{"compound": "amorphous HfO2 film surface with an areal OH density of 6.7/nm²", "system": "reaction O-H* + Hf(MeCp)2Me(OMe) → O-Hf(MeCp)2Me* + MeOH (Hf(MeCp)2Me(OMe) = methoxo(methyl)bis(methylcyclopentadienyl)hafnium) at a full inhibitor layer of bis(dimethylamino)dimethylsilane (bound by SiMe2(NMe2)2 + H* → SiC4H12N* + C2H7N; 1.7 per nm²), in-plane cell area 1.19 nm², pressure of the gas 10 Pa", "method": "transition-state theory on HSE06-D3(BJ)//r2SCAN+rVV10", "remark": "not checked against measurements; a product has no bond to the surface, and might desorb; a surface atom is drawn up, over an unknown barrier; from a constrained structure, not a true saddle; one patch of a glass that a learned potential made; with estimated vibrations", "decadic logarithm of the reverse reaction rate constant, k in s⁻¹, at 250 °C": 5.4}
{"compound": "rhenium substituting for molybdenum next to one hydrogen adatom in free-standing monolayer 2H-MoS2", "method": "r2SCAN+rVV10", "remark": "not checked against measurements", "E_b for neutral defects (energy cost of separating the pair) [eV]": 0.78}
{"compound": "CuAl2", "space_group": "I4/mcm", "system": "vacancy on the aluminum sublattice", "method": "PBEsol + dilute-defect thermodynamics with r2SCAN vibrations", "remark": "the same calculation in r2SCAN missed its lab check on diffusion in compounds", "log₁₀ of the thermal-equilibrium defect concentration per lattice site at 400 °C at exact stoichiometry": -9.5, "log10 of the equilibrium defect concentration per lattice site at 400 °C with 0.2 at.% excess Al": -10.2, "log10 of the equilibrium defect concentration per lattice site at 400 °C with 0.2 at.% excess Cu": -8.8}
{"compound": "SiGe (F-43m) with 6.25% of the Si atoms replaced by In (1.5×10²¹ cm⁻³)", "system": "ordered alloy phase, periodic dopants in the neutral charge state, undoped r2SCAN lattice vectors, spin-orbit effects omitted", "method": "TASK on r2SCAN geometries", "remark": "the same calculation in HSE06 missed its lab check", "computed ΔE_g (undoped host, same hole density, jellium background) [eV]": 0.035, "optical effective mass of the undoped host with the same number of holes in a jellium background [mₑ]": 0.322, "unscreened plasma energy of the undoped host at the same hole concentration with a jellium background [eV]": 2.50}
{"compound": "the gas-phase dissociation BH(NHMe)2⁺ → B(NHMe)2⁺ + H", "method": "ωB97M-V//ωB97X-D3(BJ)", "remark": "not checked against measurements", "ΔE of dissociation at 0 K [eV]": 1.60}
{"compound": "wurtzite GaN with germanium substituted on 18.8% of cation sites and a compensating cation-vacancy concentration of 6.25% of cation sites", "system": "zero stress, single Ga36Ge9N48 SQS, homogeneous polarization switching via the nonpolar h-BN-like phase", "method": "r2SCAN+rVV10", "volume per cation at the transition state [Å³]": 21.88, "ratio of lattice constants c/a at the transition state": 1.432, "computed E_g (at the transition state) [eV]": 1.6}
{"compound": "initially bare Al(111), after adsorbing 21.8 F per nm²", "system": "reaction F(g) → F(surface), 0.83 nm² cell", "method": "r2SCAN+rVV10", "remark": "this method missed its lab check; a rebuilt layer, which a real surface needn't reach", "ΔE_r averaged over coverage from 0 to this value [eV]": -5.68}
{"compound": "silicon–nitrogen bond rupture in a cluster model of polysilazane or hydrogen-rich nitride, SiH2(NH2)-NHSiH3, on reaction with the OH⁻ anion in aqueous media", "system": "extra explicit waters: 3, etchant: 1 M, mechanism: associative, path: alternative to the lowest found", "method": "PBE0-D3(BJ)/SMD//B3LYP-D4", "remark": "this method missed its lab check; ωB97M-V's Si-N barriers are far below those from measured etch rates", "ΔG‡(25 °C, largest rise from reactants or any earlier minimum) [kJ/mol]": 50.1}
{"compound": "W(110) whose terrace holds 3.5 F atoms per nm²", "system": "etch step *WO2 + *F → WO2F(g) (the W is an adatom, and takes F from the terrace), periodic surface cell, 1.13 nm² in area", "method": "transition-state theory on RPBE//r2SCAN+rVV10", "remark": "not checked against measurements; a higher saddle may lie on the way; the products lie above the transition state", "log10 of the rate constant for crossing the barrier (in s⁻¹) at 25 °C": -4.0, "log10 of the rate constant for crossing the barrier (in s⁻¹) at 250 °C": 3.1, "log10 of the rate constant for crossing the barrier (in s⁻¹) at 600 °C": 6.9}
{"compound": "amorphous InGaZnO4 of low density (5.53 g/cm³)", "system": "Ga atom (bonded to 4 O; 3.27 Å from the defect) at an O vacancy holding two H (charge 0; as two H on metals; the missing O was bonded to 2 In and 1 Zn; nearest metals In at 2.0 Å, Zn at 2.1 Å, In at 2.1 Å, Zn at 3.6 Å and Zn at 3.6 Å)", "method": "r2SCAN", "remark": "such values missed their lab check; a learned potential made the glass", "C_Q(⁷¹Ga) [MHz]": -21.0, "EFG asymmetry parameter η": 0.89}
{"compound": "diamond cubic Si", "space_group": "Fd-3m", "system": "interstitial H next to interstitial O, charge +1, Cs symmetry, local vibrational mode: the 2nd highest of 4, shared by the defect's O and H", "method": "r2SCAN", "harmonic ¹⁶O → ¹⁸O isotope shift for the defect O atom [cm-1]": -8.6}
{"compound": "F-terminated α-Al2O3(0001) (10.2 F/nm²)", "system": "reaction AlH2* + F* → Al vacancy + AlH2F(g) at a top Al atom (originally bonded to 3 F and 3 O), after surface restructuring, in a cell of 1.37 nm²", "method": "rev-vdW-DF2//r2SCAN+rVV10", "remark": "not checked against measurements; a state may be metastable; the starting site has a lower form; the surface has many rebuilt forms, and lower ones may exist", "E_des of the etch product [eV]": 3.10}